DFT results

Crystal  Space group  Method  Remark  Result
Cu2CdSnTeSe3  Cm  HSE06+SOC  -  intrinsic carrier density at 300 K 8.8e+13 cm^-3; intrinsic carrier density at 600 K 5.4e+16 cm^-3; intrinsic carrier density at 900 K 7e+17 cm^-3
Sr2Bi  I4/mmm  HSE06+SOC  -  intrinsic carrier density at 300 K 1.3e+20 cm^-3; intrinsic carrier density at 600 K 2.1e+20 cm^-3; intrinsic carrier density at 900 K 2.8e+20 cm^-3
Cu3NbSeS3  R3m  r²SCAN+SOC  -  intrinsic carrier density at 900 K 8.3e+15 cm^-3
Ba2Pd(PO4)2  C2/m  r²SCAN+SOC  The holes are so heavy that they may hop rather than move in bands, which the calculation assumes  intrinsic carrier density at 900 K 9.3e+15 cm^-3
CsCeCuS3  Cmcm  r²SCAN+SOC  The undoped crystal's own electrons and holes change the coefficient by 10 μV/K or more up to 10¹⁸ per cm³ at 600 K and up to 10¹⁹ at 900 K, and the second set's often at heavier doping and lower temperature too. Those values hang on the gap, and on giving electrons and holes the same relaxation time. r2SCAN usually makes a gap too narrow. HSE06 gives these bands a gap of 1.69 eV  intrinsic carrier density at 600 K 1e+18 cm^-3; intrinsic carrier density at 900 K 2.1e+19 cm^-3
Ba2Ca2As2O  I4/mmm  r²SCAN+SOC  The undoped crystal's own electrons and holes change the coefficient by 10 μV/K or more up to 10¹⁸ per cm³ at 900 K, and the second set's often at heavier doping and lower temperature too. Those values hang on the gap, and on giving electrons and holes the same relaxation time. r2SCAN usually makes a gap too narrow. HSE06 gives these bands a gap of 0.97 eV  intrinsic carrier density at 600 K 2.3e+16 cm^-3; intrinsic carrier density at 900 K 4.9e+17 cm^-3
Ba3AlSb3  Cmce  HSE06+SOC  -  intrinsic carrier density at 600 K 2e+16 cm^-3; intrinsic carrier density at 900 K 6.2e+17 cm^-3
Cu2HgSnSe3S  Cm  HSE06+SOC  -  intrinsic carrier density at 300 K 1.3e+15 cm^-3; intrinsic carrier density at 600 K 2.2e+17 cm^-3; intrinsic carrier density at 900 K 1.7e+18 cm^-3
Ba3LaIrO6  R-3c  r²SCAN+SOC  The holes are so heavy that they may hop rather than move in bands, which the calculation assumes  intrinsic carrier density at 900 K 1.3e+16 cm^-3
MgHg2Se2S  Cmc2_1  HSE06+SOC  -  intrinsic carrier density at 900 K 1.5e+16 cm^-3
ordered CuIn0.5Ga0.5S2  I-42m  HSE06+SOC  -  intrinsic carrier density at 900 K 6.3e+15 cm^-3
stannite Cu2HgSiTe4  I-42m  HSE06+SOC  -  intrinsic carrier density at 600 K 4e+16 cm^-3; intrinsic carrier density at 900 K 6.7e+17 cm^-3
CdSnP2 chalcopyrite  -  HSE06+SOC  -  intrinsic carrier density at 900 K 7.3e+15 cm^-3
Sr5Bi2O2  P4/mmm  r²SCAN+SOC  The undoped crystal's own electrons and holes change the coefficient by 10 μV/K or more up to 10¹⁸ per cm³ at 600 K and up to 10¹⁹ at 900 K, and the second set's often at heavier doping and lower temperature too. Those values hang on the gap, and on giving electrons and holes the same relaxation time. r2SCAN usually makes a gap too narrow. HSE06 gives these bands a gap of 0.63 eV  intrinsic carrier density at 300 K 3.9e+14 cm^-3; intrinsic carrier density at 600 K 1.2e+17 cm^-3; intrinsic carrier density at 900 K 1.2e+18 cm^-3
Tl3VSe4  I-43m  r²SCAN+SOC  -  intrinsic carrier density at 900 K 2.8e+16 cm^-3
SrAl2Ge2  P-3m1  HSE06+SOC  -  intrinsic carrier density at 300 K 2.8e+19 cm^-3; intrinsic carrier density at 600 K 5.1e+19 cm^-3; intrinsic carrier density at 900 K 8.5e+19 cm^-3
CaCuScSe3  P2_1/m  HSE06+SOC  -  intrinsic carrier density at 600 K 7.9e+14 cm^-3; intrinsic carrier density at 900 K 6.9e+16 cm^-3
ordered Hg0.5Cd0.5S  P3m1  HSE06+SOC  -  intrinsic carrier density at 900 K 2.1e+16 cm^-3
PdPS  Pbcn  HSE06+SOC  -  intrinsic carrier density at 900 K 8.3e+15 cm^-3
YRhGe2  Immm  r²SCAN+SOC  The undoped crystal's own electrons and holes change the coefficient by 10 μV/K or more up to 10²¹ per cm³ at 300 K, up to 10²¹ at 600 K and up to 10²¹ at 900 K, and the second set's often at heavier doping and lower temperature too. Those values, of which some even have their sign reversed, hang on the overlap, and on giving electrons and holes the same relaxation time  intrinsic carrier density at 300 K 4.9e+21 cm^-3; intrinsic carrier density at 600 K 4.9e+21 cm^-3; intrinsic carrier density at 900 K 4.9e+21 cm^-3
AgZn2GaTe4  I-42m  HSE06+SOC  -  intrinsic carrier density at 900 K 1.5e+15 cm^-3
Li2BaCd2Ge2  R-3m  r²SCAN+SOC  The undoped crystal's own electrons and holes change the coefficient by 10 μV/K or more up to 10²¹ per cm³ at 300 K, up to 10²¹ at 600 K and up to 10²¹ at 900 K, and the second set's often at heavier doping and lower temperature too. Those values, of which some even have their sign reversed, hang on the overlap, and on giving electrons and holes the same relaxation time. r2SCAN can close a real gap. HSE06 gives these bands no gap  intrinsic carrier density at 300 K 9.7e+20 cm^-3; intrinsic carrier density at 600 K 1e+21 cm^-3; intrinsic carrier density at 900 K 1.1e+21 cm^-3
BaV2O6  P-31m  r²SCAN+SOC  -  intrinsic carrier density at 900 K 4.4e+15 cm^-3
WMo2S6  P3m1  r²SCAN+SOC  The undoped crystal's own electrons and holes change the coefficient by 10 μV/K or more up to 10¹⁸ per cm³ at 900 K, and the second set's often at heavier doping and lower temperature too. Those values hang on the gap, and on giving electrons and holes the same relaxation time. r2SCAN usually makes a gap too narrow. HSE06 gives these bands a gap of 1.45 eV  intrinsic carrier density at 600 K 4.3e+15 cm^-3; intrinsic carrier density at 900 K 2.6e+17 cm^-3
Cu2HgGeTe3S  Cm  HSE06+SOC  -  intrinsic carrier density at 300 K 1.4e+16 cm^-3; intrinsic carrier density at 600 K 7.2e+17 cm^-3; intrinsic carrier density at 900 K 3.9e+18 cm^-3
Au2SnF8  P-1  r²SCAN+SOC  The undoped crystal's own electrons and holes change the coefficient by 10 μV/K or more up to 10¹⁸ per cm³ at 900 K, and the second set's often at heavier doping and lower temperature too. Those values hang on the gap, and on giving electrons and holes the same relaxation time. r2SCAN usually makes a gap too narrow. HSE06 gives these bands a gap of 3.03 eV; The holes are so heavy that they may hop rather than move in bands, which the calculation assumes  intrinsic carrier density at 900 K 4.8e+16 cm^-3
chalcopyrite MgSnSb2  -  HSE06+SOC  -  intrinsic carrier density at 600 K 2.7e+15 cm^-3; intrinsic carrier density at 900 K 1.4e+17 cm^-3
vacancy-ordered double perovskite Rb2TiBr6  -  r²SCAN+SOC  -  intrinsic carrier density at 900 K 4.7e+16 cm^-3
YP7  P2_1/c  HSE06+SOC  -  intrinsic carrier density at 600 K 3.3e+15 cm^-3; intrinsic carrier density at 900 K 2.4e+17 cm^-3
BaSrMgBi2  Cmc2_1  HSE06+SOC  -  intrinsic carrier density at 300 K 8.9e+15 cm^-3; intrinsic carrier density at 600 K 6.5e+17 cm^-3; intrinsic carrier density at 900 K 3.8e+18 cm^-3
Ag2MgSiSe3S  Cm  r²SCAN+SOC  -  intrinsic carrier density at 900 K 1.3e+16 cm^-3
La2OTe2  Ibam  r²SCAN+SOC  The undoped crystal's own electrons and holes change the coefficient by 10 μV/K or more up to 10¹⁸ per cm³ at 600 K and up to 10¹⁹ at 900 K, and the second set's often at heavier doping and lower temperature too. Those values, of which some even have their sign reversed, hang on the gap, and on giving electrons and holes the same relaxation time. r2SCAN usually makes a gap too narrow. HSE06 gives these bands a gap of 0.59 eV  intrinsic carrier density at 300 K 4.9e+15 cm^-3; intrinsic carrier density at 600 K 5.9e+17 cm^-3; intrinsic carrier density at 900 K 4.1e+18 cm^-3